Formula  Space group  Functional  Density of states within about 0.2 eV of the Fermi level [states/eV per atom]
TaMoSi  Cmcm  DFT-HSE06  0.374